Calculated properties

[rev-vdW-DF2] a single Ag adatom on monolayer MoS2 under 1.5% of biaxial tension (remark: the same calculation in r2SCAN+rVV10 missed its lab check on barriers): hopping diffusion barrier in the easiest direction = 0.059 eV
[DD-PBE0 on HSE06 geometries] zinc-blende gallium arsenide, gallium–sulfur complex (Ga_{As}–S_{As}), charge +1, spin 1, about Cs symmetry, nucleus: Ga with 3 As at 2.44 to 2.47 Å and 1 Ga at 2.52 Å, 2.52 Å from the atom with the most spin (remark: the ground state is unsure; the isotropic part lacks core polarization): isotropic ⁶⁹Ga hyperfine coupling a = 110 MHz, axial ⁶⁹Ga hyperfine coupling b (A∥ = a + 2b) = 21.4 MHz
[HSE06 hybrid DFT] zinc-blende indium arsenide in F-43m, no. 216, zinc interstitial, defect charge of +2: on-site force constant of Zn (softest direction) = 3.1 eV/Å², on-site force constant of Zn (intermediate direction) = 3.6 eV/Å², on-site force constant of Zn (stiffest direction) = 3.6 eV/Å²
[r²SCAN on r²SCAN+rVV10 geometries] surface-hydroxylated m-ZrO2(-111) (4.5 OH_br/nm²), intact adsorbed Ti(NMe2)4, surface concentration Γ = 0.75 nm⁻² (remark: a bond of the surface opens): shift of the vacuum level by the adsorbate (relative to the adsorbate-free surface) = -0.44 eV
[ωB97M-V/SMD//B3LYP-D4] aqueous-phase reaction of OH⁻ and N(CH3)4⁺ with the silicon cluster model SiH2(OH)-SiH3 that breaks the Si–Si bond, reactants plus 3 explicit H2O, preformed etchant complex conc. 1 M, associative mechanism (remark: this method missed its lab check): electronic energy of the product complex relative to the separated reactants = -171.2 kJ/mol
[r²SCAN molecular dynamics] α-quartz SiO2(0001) with 9.7 geminal silanols per nm², after 6.3 exchanges per nm² of OH for Cl, one impact of a neutral 50 eV Ar atom, incident along the normal, aimed at a point 0.1 Å from the highest Si atom, on a line that passes 1.97 Å from Cl 2.7 Å above the top and 1.32 Å from H 1.7 Å above the top, slab at 0 K, depths below the host's highest atom, negative above it (remark: the total energy wasn't well conserved; one trajectory, not a mean): gain in potential energy (at 0.8 fs) = -0.01 eV, gain in potential energy (at 5 fs) = 0.08 eV, gain in potential energy (at 9.2 fs) = 0.52 eV, gain in potential energy (at 13.4 fs) = 1.87 eV, gain in potential energy (at 17.7 fs) = 3.48 eV, gain in potential energy (at 22.1 fs) = 2.98 eV
[HSE06 ΔSCF on r²SCAN geometries] amorphous In-Ga oxide (In:Ga = 3:1), Ga atom (neighbours O at 1.89, 1.89, 1.92 and 2.00 Å; H at 1.81 Å; nearest metal In at 3.11 Å; 1.81 Å from the defect) at an O vacancy holding one H (charge +1; as H on metal; the missing O was bonded to 3 In and 1 Ga; nearest metals Ga at 2.0 Å, In at 2.1 Å, In at 2.2 Å, In at 2.4 Å and In at 3.6 Å) (remark: not checked against measurements; a learned potential made the glass; without the cell's charged background, about 0.2 eV higher per unit of positive charge): core-level Ga 2p binding-energy shift (relative to its element's mean in the defect-free film) = 0.27 eV
[r2SCAN meta-GGA] AlMo3 in Pm-3n, no. 223, He bound to the Al vacancy, He coordinated by 12 Mo (remark: rough, from a coarse k-mesh): relaxation volume = -2.3 Å³
[r2SCAN meta-GGA] Al3Ni2 in P-3m1, no. 164, cobalt diffusing by the vacancy mechanism, on the Ni sublattice, in a pair with one Ni vacancy (remark: not checked against measurements): solute-vacancy binding energy (positive if they attract) = 0.04 eV
[PBEsol on HSE06 geometries] α-alumina in R-3c, no. 167, carbon–carbon complex (C_{Al}–C_{O}), charge 0, spin 1/2, about C1 symmetry, nucleus: O with 4 Al at 1.86 to 1.98 Å, 2.78 Å from the atom with the most spin: isotropic ¹⁷O hyperfine coupling a = -12.4 MHz, axial ¹⁷O hyperfine coupling b (A∥ = a + 2b) = -6.60 MHz, quadrupole coupling eQVzz/h of ¹⁷O = 2.09 MHz, net spin on the atom (in its Voronoi cell) = 0.041 electrons
[DFT (PBEsol)] Na/1T-PtSe2 monolayer (single adatom) (remark: the same calculation in r2SCAN+rVV10 missed its lab check on metal adatoms): adsorption energy from the free atom (negative if bound) = -1.658 eV
[r²SCAN+rVV10] freestanding Hf0.5Zr0.5O2 membrane with (101) faces and 6 cation layers, derived from the tetragonal P42/nmc polymorph, indexed on a 3.6 × 3.6 × 5.2 Å cell, Hf and Zr in alternate planes, bare, doped with 1 La for Hf and 1 F for O per 45 Å² cell, dopants in the middle layers (remark: not checked against measurements; the doped film is only metastable): solution energy (taking up hexagonal La2O3 and HF and giving off monoclinic HfO2 and H2O) = -0.869 eV per La, magnitude of the change on doping in the vacuum-level step = 0.20 eV
[HSE06 hybrid DFT] baddeleyite-type hafnium oxide, nitrogen–titanium complex (N_{O}–Ti_{Hf}), charge +2, spin 1/2, on the O site with 3 Hf at a mean 2.08 Å, about C1 symmetry, nucleus: O with 1 N at 1.37 Å, 2 Hf at 2.23 to 2.26 Å and 1 Ti at 2.26 Å, 1.37 Å from the atom with the most spin: isotropic ¹⁷O hyperfine coupling a = -11.7 MHz, axial ¹⁷O hyperfine coupling b (A∥ = a + 2b) = -20.1 MHz, quadrupole coupling eQVzz/h of ¹⁷O = -11.4 MHz, field-gradient asymmetry η = 0.42, net spin on the atom (in its Voronoi cell) = 0.114 electrons, net s spin on the atom (in its PAW sphere) = 0.002 electrons
[PBEsol on r²SCAN geometries] single interstitial Co atom in a-Zn2SiO4, charge 0 e, most stable site in each amorphous cell, cell-averaged (remark: not checked against measurements; a learned potential made the glass; charge or spin leaves the guest in some cells): solution energy (against bulk Co) = 1.75 eV, solution energy (against a free Co atom) = -4.07 eV
[r²SCAN ΔSCF] amorphous In-Zn-O with In:Zn = 1:5, Zn atom (neighbours O at 1.89 and 1.98 Å; H at 1.66 and 1.80 Å; nearest metal Zn at 2.72 Å; 1.66 Å from the defect) at an O vacancy holding two H (charge 0; as two H on metals; the missing O was bonded to 4 Zn; nearest metals Zn at 1.7 Å, Zn at 2.0 Å, Zn at 2.1 Å, Zn at 2.6 Å and In at 3.1 Å) (remark: not checked against measurements; a learned potential made the glass): core-level Zn 2p binding-energy shift (relative to its element's mean in the defect-free film) = 0.59 eV
[B3LYP-D4/C-PCM with no outer waters] [Sb(H3SiO4)2(OH)(H2O)] in aqueous solution, seesaw, singlet, ligand bound by 2 O, protonated at O ×6; ligand, in any protonation state: silicate: shortest bond length from Sb to the ligand's O = 2.020 Å, longest bond length from Sb to the ligand's O = 2.047 Å, bond length from Sb to hydroxide = 2.034 Å, bond length from Sb to water = 2.630 Å
[RPBE ΔSCF on r²SCAN+rVV10 geometries] bare Cu(111), O atom (bonded to C, and to Cu of the surface; accepting an H bond from O) of intact adsorbed 2,2,6,6-tetramethyl-3,5-heptanedione (enol), coverage 0.67 per nm² (remark: not checked against measurements): core-level O 1s binding-energy shift (relative to O bonded to C in gaseous Hthd, after adding the adsorbate-free surface's work function) = -0.99 eV
[r2SCAN meta-GGA] monoclinic (P21/c) HfO2 with N on 3.12% of the anion sites and compensating vacancies on 1.56% of the O sites, clamped to the polar phase's (001) plane at 0% biaxial strain, in its own lowest orientation, Hf32O61N2 cell (remark: not checked against measurements): energy relative to the polar Pca21 film = -60.3 meV per formula unit
[ωB97X-D3(BJ)] silyl-transfer reaction SiBr4 + SiH2Cl2 → SiHCl2SiBr3 + HBr in the gas phase: activation entropy at 298 K and 1 bar (from separated reactants, singlet path) = -152.2 J/(mol K), zero-point contribution to the activation enthalpy (from separated reactants, singlet path) = -5.1 kJ/mol
[r²SCAN ΔSCF] periclase (magnesium oxide), gallium–lithium complex (Ga_{Mg}–Li_{Mg}), charge 0, atom: Li with 6 O at 2.12 to 2.19 Å, part of the defect (remark: such values missed their lab check, which had only other elements): core-level Li 1s binding-energy shift (relative to Li on Mg's site at charge -1) = 0.41 eV, initial-state part of the Li 1s shift (relative to Li on Mg's site at charge -1) = 0.40 eV, final-state (screening) part of the Li 1s shift (relative to Li on Mg's site at charge -1) = 0.01 eV
[rev-vdW-DF2] NH3* → NH2* + H* on Ru(0001) precovered with 2.9 CH2CHCH2/nm², periodic surface cell of 1.02 square nanometres (remark: this method missed its lab check on clean surfaces' barriers; any barrier to entering the layer is left out): energy of the transition state relative to the gas-phase reactant = 0.29 eV
[DFT (PBEsol)] rock-salt titanium nitride in Fm-3m, no. 225, nickel–vacancy complex (Ni_{Ti}–V_{Ti}), ground-state configuration along the migration path (remark: not checked against measurements): lowest principal value of the elastic dipole (positive if it expands the crystal) = -7.7 eV, middle principal value of the elastic dipole (positive if it expands the crystal) = -4.4 eV, highest principal value of the elastic dipole (positive if it expands the crystal) = -2.3 eV
[PBE0-D3(BJ)/SMD//B3LYP-D4 with 12 explicit outer waters] aqueous-phase reaction [TiO(H2O)5]²⁺ + C6H6O3 → [Ti(C6H5O3)(OH)(H2O)3]²⁺ + 2 H2O, ligand, in any protonation state: maltolate (remark: not checked against measurements, and ωB97M-V/SMD's mean absolute error on binding constants is 2.5 log units): log10 of the equilibrium constant at 25 °C = 8.2
[HSE06 hybrid DFT] beta-silicon nitride in P6_3/m, no. 176, iron atom occupying a silicon lattice site, lowest formation energy configuration for each q (remark: the supercell may bias an open shell's anisotropy; not checked against measurements): lowest principal value of the elastic dipole (positive if it expands the crystal) (charge -1, Fermi level at the valence band top) = 9.4 eV, middle principal value of the elastic dipole (positive if it expands the crystal) (charge -1, Fermi level at the valence band top) = 13.4 eV, highest principal value of the elastic dipole (positive if it expands the crystal) (charge -1, Fermi level at the valence band top) = 14.9 eV